| crystal | space group | method | remark | c [Å] | density [g cm⁻³] | nearest-neighbor distance averaged over all atoms [Å] | minimum first-shell distance around Ag [Å] | longest center-to-vertex distance in the Ag coordination polyhedron [Å] |
|---|---|---|---|---|---|---|---|---|
| LiAgSe | P4/nmm | DFT-PBEsol | doubtful: the k-mesh, or the interpolation on it, may be too coarse | 6.519 | 6.223 | 2.599 | 2.689 | 2.991 |